DFT results

crystal & space group & case & functional & remark & result \\
\hline
gas-phase ion-pair formation e⁻ + CoCp(C2H4)2 → Co(C2H4)2⁺ + Cp⁻ + e⁻ & - & - & PBE0-D3(BJ)//ωB97X-D3(BJ) & not checked against measurements & thermochemical reaction threshold ΔE(0 K) 6.85 eV \\
M-phase (P21/c) HfO$_{2}$ (101) film with 8 layers of metal ions and vacuum on both sides & - & no adsorbates & HSE06 on r2SCAN+rVV10 geometries & not checked against measurements; the k-mesh can miss a band edge & electron affinity from the bulk CBM, averaged over both surfaces 1.31 eV \\
SiO$_{2}$/Si(110) & - & Si dangling bond (backed by three Si, a centre of the Pb family) near the interface, 0.7 Å into the Si from interface 2, total charge 0, reaction: Si• + H2O → Si-OH + H & LC-ωPBE & one path at one site in one model; the bonds that change differ from those named; the released atom ends up bonded, not free; the products have a lower arrangement; not checked against measurements & FS energy referenced to the separated reactants, neutral dangling bond and gas-phase H$_{2}$O 0.83 eV \\
hafnon (HfSiO$_{4}$) & - & titanium-on-silicon substitution & r2SCAN with HSE06 band edges & this method missed its lab check on levels & no-phonon line energy for hole trapping by the defect in charge state -1 5.73 eV; reorganization energy for hole capture by the q = -1 defect 0.96 eV; average phonon energy ⟨ħω⟩ for hole trapping at a defect of charge -1 91 meV; lower limit of the Huang-Rhys parameter for hole capture at q = -1 10.5; classical hole capture barrier (q = -1) 5.92 eV; emission FWHM at 300 K for hole capture in charge state -1 0.72 eV \\
dissociation of adsorbed CH$_{3}$CHCH$_{3}$ into adsorbed CH$_{3}$CCH$_{3}$ and H on Si/Ti-terminated C54 TiSi$_{2}$(131) (a < b < c setting) & - & - & harmonic transition-state theory on rev-vdW-DF2 & this method missed its lab check on barriers & log10 of the forward rate constant in s⁻¹ at 200 °C 6.4; log10 of the forward rate constant in s⁻¹ at 300 °C 7.5; log10 of the forward rate constant in s⁻¹ at 400 °C 8.3; log10 k$_{b}$ (s⁻¹ per site, unit coverages) at 300 °C 8.2 \\
Ti & No. 194 & randomly distributed O interstitials, defect-to-lattice-site ratio 12.0:100, frozen ions, orientationally averaged & PBEsol + Kubo-Greenwood & not checked against measurements & residual resistivity ρ$_{0}$ 107 μΩ cm; specific residual resistivity of the defects ρ$_{0}$/c 8.9 μΩ cm per % of sites \\
gas-phase ligand exchange Mo(CH2CHCH2)Cp(CO)2 + Si2H6 → MoHCp(CO)2 + CH2CHCH2SiH2SiH3 & - & - & ωB97X-D3(BJ) & - & activation entropy ΔS‡ at 298 K and 1 bar for the singlet pathway from isolated reactants -170.4 J/(mol K); ZPE correction to the singlet barrier height measured from the isolated reactants 2.6 kJ mol⁻¹ \\
MoIr3 & P63/mmc & (0001) top surface, current in that plane and perpendicular to [11-20], single crystal with fully diffuse surfaces & r2SCAN + a Boltzmann size-effect model & not checked against measurements; its bulk resistivity comes from a calculation that missed its lab check & ρ$_{film}$ (5 nm, 295 K) 20.8 μΩ cm; ρ$_{film}$ (10 nm, 295 K) 18.0 μΩ cm; ρ$_{film}$ (20 nm, 295 K) 16.5 μΩ cm \\
thermal ALD of CuAl2 on Al-terminated θ-CuAl2(001) from [CuI]3, then Al(CH3)3 & - & doses: 10 Pa for 2 s then 100 Pa for 10 s, with 5 s purges & a mean-field microkinetic model on r2SCAN+rVV10//rev-vdW-DF2 (worse than guessing on published processes) & this model missed its lab check; growth from the precursor alone may be false; saturation is unsure, as dense layers rebuild the surface; self-limited growth, off the film's composition & net Al loading per cycle at T = 100 °C 0.080 atoms/nm²; net Cu loading per cycle at T = 100 °C 4.1 atoms/nm² \\
surface step SiHI$_{2}$(ads) → SiI$_{2}$(ads) + H(ads) on CsCl-structured RuSi(110) with mixed Ru/Si termination & - & - & rev-vdW-DF2 & - & Si-H bond length in the transition state (breaking bond) 3.46 Å; ν$_{imag}$ of the transition state (magnitude, slab frozen) 464 cm^-1; net Bader charge on the adsorbate in the activated complex -0.03 e; change in forward activation energy on including zero-point energy -0.09 eV \\
rutile (001) TiO$_{2}$/HfO$_{2}$ SL & - & 3 cation planes alternating with 3, at zero stress, Pm space group, undistorted rutile axes ordered a ≤ b & DFT (PBEsol) & the same calculation in PBEsol on the r2SCAN+rVV10 structure missed its lab check; functionals give different space groups & high-frequency dielectric constant along a 5.68; bb component of the electronic dielectric tensor 5.60; ε$_{∞}$ (E ∥ c) 6.48 \\
polar o-phase of ZrO$_{2}$ (Pca2₁) & - & film constrained in plane to the (111) net of the polar phase, biaxially strained by +3%, in its own energetically favored orientation & DFT (PBEsol) & not checked against measurements & short lattice constant of the pseudocubic cell 5.114 Å; intermediate pseudo-cubic cell parameter 5.116 Å; length of the longest pseudocubic cell edge 5.327 Å \\
gas-phase dissociative electron attachment e⁻ + ZnMe(hfac) → Zn(hfac)⁻ + CH3 & - & hfac: hexafluoroacetylacetonato & PBE0-D3(BJ)//ωB97X-D3(BJ) & not checked against measurements & thermochemical reaction threshold ΔE(0 K) 0.75 eV \\
Si & - & tellurium–vacancy pair, spin-polarized, total moment 1 μB at charge state +1 and 2 μB at charge state 0 & DD-r2SCAN & the spin is unsure; the carrier changes its orbital on the way; such barriers missed their lab check, and real ones can be far lower & Marcus barrier for electron capture in charge state +1 0.34 eV; ΔE$_{b}$ for h⁺ capture (Marcus), initial charge state 0 0.10 eV \\
amorphous mixed oxide of indium, gallium and zinc in the atomic proportions 1:1:4 & - & O atom (bonded to 1 In, 1 Ga and 2 Zn; 2.72 Å from the defect) at interstitial H (charge -1; as H on metal; nearest metals Zn at 1.6 Å, Zn at 2.0 Å, Zn at 2.5 Å, Zn at 2.7 Å and Zn at 3.1 Å) & DFT (r2SCAN) & such values missed their lab check; a learned potential made the glass; usually not the lowest form at this charge & C_Q (e²qQ/h) of ¹⁷O -3.05 MHz; quadrupole asymmetry parameter η 0.46 \\
amorphous In-Ga-Zn oxide (In:Ga:Zn = 1:2:1) & - & O atom (bonded to 2 Ga and 1 Zn at 1.82 to 1.99 Å), defect-free, quenched sample 4 & DFT (r2SCAN) & such values missed their lab check; a learned potential made the glass & C_Q (e²qQ/h) of ¹⁷O 4.68 MHz; quadrupole asymmetry parameter η 0.46 \\